Computed values

Task: estimate the DFT-r2SCAN result for a neutral Al vacancy (site 3 of 4) in IrCu2Al9 (P4/mmm) (48-atom cell).
Answer: mean outward relaxation of the nearest neighbours around the defect -0.051 Å and displacement d_max of the most displaced host atom 0.118 Å

Q: What does r2SCAN+D3(BJ) give for Sn2HfS5Se (Cm, monoclinic)?
A: The ΔHf is -0.95 eV atom⁻¹.

Task: estimate the r2SCAN+D3(BJ) result for Pt3Sn2SSe9 (P3m1, trigonal).
Answer: unit-cell parameter a 3.742 Å and c lattice constant 28.24 Å

Q: What does DFT-PBEsol give for a neutral Mn vacancy in MnRbCl2Br (I4/mcm, tetragonal) (40-atom cell, from the pure elements)?
A: The defect formation enthalpy ΔHf is 1.54 eV.

Q: What does DFT-r2SCAN give for the (010) surface of SrWO4 (P2/c) (11.6 Å film)?
A: The electron affinity (EA) is 2.89 eV.

Task: estimate the HSEsol result for a neutral Ni vacancy (4-fold site) in Ni3PdCa2As4 (P-4m2, tetragonal) (30-atom cell).
Answer: density of electronic states g(E) within roughly 0.4 eV on either side of the Fermi level 0.387 states/eV per atom

Q: What does optPBE-vdW give for the (311) surface plane of α-polonium (6.0 Å film) (remark: doubtful: it includes the strain energy of another functional's geometry)?
A: The surface energy γ is 0.32 J/m^2.

Q: What does DFT-PBEsol give for a neutral Ru antisite on the Fe site (site 1 of 3) in Fe3RuSr4O12 (P4/mmm, tetragonal) (40-atom cell, from the pure elements) (remark: doubtful: the cell isn't fully relaxed)?
A: The defect formation enthalpy ΔHf is 1.47 eV.

Q: What does DFT-PBEsol give for the (10-10) surface plane of Al2Pt2LaMg (P-3m1, trigonal) (11.4 Å film)?
A: The surface energy γ is 1.70 J/m^2.

Task: estimate the DFT-PBEsol result for a neutral Te vacancy (site 1 of 5) in Sn2Ge5Se2Te5 (Cm, monoclinic) (42-atom cell, from the pure elements).
Answer: defect formation enthalpy ΔHf 2.23 eV

Task: estimate the DFT-r2SCAN result for a substitutional P impurity at the Se site in Pd3Se2 (R3, rhombohedral) (1 in 14).
Answer: density of electronic states g(E) within roughly 0.4 eV on either side of the Fermi level 0.400 states/eV per atom

Task: estimate the SevenNet-0 (machine-learned potential) result for a substitutional Li impurity at the Hf site in NaCl-type hafnium carbide (1 in 16).
Answer: substitutional energy 4.47 eV

Task: estimate the DFT-r2SCAN result for the (110) surface plane of Fe2V3 (P4/mmm, tetragonal) (8.1 Å film) (remark: doubtful).
Answer: workfunction 4.43 eV

Task: estimate the DFT-HSE06 result for the (110) surface of NaRaIrH6 (F-43m) (5.6 Å film).
Answer: calculated bandgap energy 4.16 eV

Task: estimate the DFT-r2SCAN result for Li substituting for Mg in MgPtAgGa (F-43m) (1 in 8).
Answer: density of electronic states g(E) within roughly 0.4 eV on either side of the Fermi level 0.301 states/eV per atom

Task: estimate the DFT-PBEsol result for RhIr2Fe (Pmm2, orthorhombic) (remark: not the ground state).
Answer: unit-cell parameter a 2.675 Å, lattice parameter b 3.737 Å and c lattice constant 5.302 Å

Q: What does SCAN give for PdGeSe3 (C2/m, monoclinic)?
A: The reciprocal of the direction-averaged inverse hole effective mass is 1.140 m_e and the median optical transition energy is 3.493 eV.

Task: estimate the HSE03 result for the (10-11) surface of LiSnAs (R-3m) (14.4 Å film).
Answer: calculated lowest direct band-gap energy E_dir 0.864 eV

Task: estimate the BEEF-vdW result for the (010) surface plane of CoTa5 (Cmmm, orthorhombic) (19.9 Å film) (remark: doubtful: it includes the strain energy of another functional's geometry).
Answer: surface energy γ 2.66 J/m^2

Task: estimate the DFT-r2SCAN result for a (110) slab of NiRh5 (about 8 Å thick ({100} on the underlying cubic axes)).
Answer: density of electronic states g(E) within roughly 0.2 eV on either side of the Fermi level 2.009 states/eV per atom

Task: estimate the RPA@r2SCAN result for Pt4V3Ta (Fmm2, orthorhombic).
Answer: formation energy referenced to the Pmma phases of VPt and TaPt -1.181 meV per atom

Task: estimate the DFT (LDA) result for Y4Ag4Se3STe4 (Cm) (remark: doubtful: it includes the strain energy of another functional's geometry).
Answer: formation energy referenced to the R-3m phases of YAgSeTe and YAgSTe 3.455 meV per atom

Task: estimate the DFT-HSE06 result for the (100) surface plane of ordered Hf0.5Ti0.5B2 (I-4m2, tetragonal) (6.4 Å film).
Answer: calculated bandgap energy 0.00 eV

Task: estimate the DFT-r2SCAN result for CuAgLa (C2/m, monoclinic).
Answer: density of electronic states g(E) within roughly 0.2 eV on either side of the Fermi level 0.640 states/eV per atom

Task: estimate the DFT-PBEsol result for the (010) surface of BaMg2S3 (Immm) (12.9 Å film).
Answer: IP 4.72 eV

Q: What does DFT-PBEsol give for Cu5Si (P-62m) (remark: without LO-TO splitting)?
A: The top zone-centre optical mode is 303 cm⁻¹.

Q: What does DFT-PBEsol give for the (10-10) surface plane of CuMgSb (P63mc, hexagonal) (7.5 Å film)?
A: The surface energy γ is 1.00 J/m^2.

Q: What does MS-PBEl give for the (010) surface plane of TiZrHf2N2 (Amm2, orthorhombic) (15.0 Å film)?
A: The density of electronic states g(E) within roughly 0.2 eV on either side of the Fermi level is 0.677 states/eV per atom.

Q: What does HISS give for a neutral Ir antisite on the Mg site in ZnCuIrY3Mg3 (P3, trigonal) (27-atom cell)?
A: The density of electronic states g(E) within roughly 0.4 eV on either side of the Fermi level is 0.591 states/eV per atom.

Q: What does OFR2 give for ruthenium dioxide (Pa-3, cubic)?
A: The density of electronic states g(E) within roughly 0.4 eV on either side of the Fermi level is 0.537 states/eV per atom.

Q: What does DFT-r2SCAN give for a neutral Cu interstitial in germanium dioxide (Ima2, orthorhombic) (36-atom cell, Ge-rich)?
A: The defect formation enthalpy ΔHf is 2.62 eV.

Task: estimate the DFT-HSE06 result for a substitutional Se impurity at the O site in CuScOS (R-3m, rhombohedral) (1 in 8).
Answer: calculated largest energy gap near the Fermi level 2.002 eV and calculated energy separation between the highest filled and lowest empty states 2.002 eV